Within DFT (PBE), Ru2ZrSn (space group Fm-3m) is found to have a compression modulus of 193 GPa.
PRh₆Si₃Zr (space group P-6m2, no. 187) was studied in r2SCAN meta-GGA, where its compression modulus equals 236 GPa.
Sc3SiN (space group Pm-3m) was studied in DFT (PBE), where its compression modulus equals 118 GPa.
Within DFT (PBE), AuLiS (space group P4₂/ncm, no. 138) is found to have a compression modulus of 39 GPa.
As₆Re₃Si (space group I4/mmm, no. 139) was studied in r²SCAN+rVV10, where its compression modulus equals 186 GPa.
Cd₂CsSb₃Zn₂ (space group P6₃/mmc, no. 194) was studied in r²SCAN+rVV10, where its compression modulus equals 35 GPa.
Within r²SCAN+rVV10, F₈SnV (space group Imm2, no. 44) is found to have a compression modulus of 30 GPa.
BiO₂Tl (space group P2₁/m, no. 11) was studied in r²SCAN+rVV10, where its compression modulus equals 29 GPa.
B₄NiSc (space group Cmmm, no. 65) was studied in r2SCAN meta-GGA, where its compression modulus equals 220 GPa.
Within r2SCAN meta-GGA, Au₈Y (space group I4/mmm, no. 139) is found to have a compression modulus of 132 GPa.
Within r2SCAN meta-GGA, KGaF₄ (potassium tetrafluorogallate) (space group Cmcm, no. 63) is found to have a compression modulus of 54 GPa.
Within DFT (PBE), EuMoN3 (space group Pm-3m) is found to have a compression modulus of 210 GPa.
ordered K₀.₄Na₂.₆Bi (space group I4/mmm, no. 139) was studied in r²SCAN+rVV10, where its compression modulus equals 21 GPa.
Fe2NiSi6 (space group Cmmm) was studied in r2SCAN meta-GGA, where its compression modulus equals 172 GPa.
MoRe₃Zr₂ (space group P6₃/mmc, no. 194) was studied in DFT (PBE), where its compression modulus equals 235 GPa.
TaO (tantalum monoxide) (space group Pm-3m, no. 221) was studied in r2SCAN meta-GGA, where its compression modulus equals 284 GPa.
Within r²SCAN+rVV10, AuO₂Rb (space group Cmcm, no. 63) is found to have a compression modulus of 35 GPa.
CrNbSi (space group P-62m, no. 189) was studied in r2SCAN meta-GGA, where its compression modulus equals 174 GPa.
AuBi₂Lu₃Tm₃ (space group P-62m, no. 189) was studied in r2SCAN meta-GGA, where its compression modulus equals 67 GPa.
Within r2SCAN meta-GGA, In₃Lu₃Ni₂Pd (space group P-62m, no. 189) is found to have a compression modulus of 101 GPa.
Within r2SCAN meta-GGA, KBeP (space group P63/mmc) is found to have a compression modulus of 49 GPa.
Within r²SCAN+rVV10, Ag₂Se₃Sn (space group Cc, no. 9) is found to have a compression modulus of 33 GPa.
AlMnSi (space group Fdd2, no. 43) was studied in r2SCAN meta-GGA, where its compression modulus equals 119 GPa.
In₂Rh₅Sc₃ (space group R-3m, no. 166) was studied in r2SCAN meta-GGA, where its compression modulus equals 162 GPa.
CsSrI₃ (cesium strontium iodide) (space group Cmcm, no. 63) was studied in r²SCAN+rVV10, where its compression modulus equals 16 GPa.
Within r²SCAN+rVV10, FGaO₄S (space group P1, no. 1) is found to have a compression modulus of 53 GPa.
Within r2SCAN meta-GGA, MgNb₂Si₂ (space group P4/mbm, no. 127) (without spin polarization) is found to have a compression modulus of 152 GPa.
BiLaPd (space group F-43m, no. 216) was studied in r²SCAN+rVV10, where its compression modulus equals 80 GPa.
β-platinum(II) iodide (without spin polarization) was studied in r²SCAN+rVV10, where its compression modulus equals 18 GPa.
Within r2SCAN meta-GGA, B2 GaIr is found to have a compression modulus of 246 GPa.
BaIN₂V (space group C222₁, no. 20) was studied in r²SCAN+rVV10, where its compression modulus equals 37 GPa.
NaOH (space group Pna21) was studied in DFT (PBE), where its compression modulus equals 20 GPa.